amorphous InGaZnO4 (cooled at 270 K/ps), O atom (bonded to 1 Ga and 3 Zn; 3.07 Å from the defect) at an O vacancy (charge +2; the missing O was bonded to 1 In, 1 Ga and 2 Zn; nearest metals In at 2.2 Å, Ga at 2.4 Å, Zn at 2.4 Å, Zn at 2.5 Å and In at 3.6 Å); HSE06 on r²SCAN geometries (remark: such values missed their lab check; a learned potential made the glass; the sign means little, as η is near 1); oxygen-17 quadrupolar coupling C_Q -3.18 MHz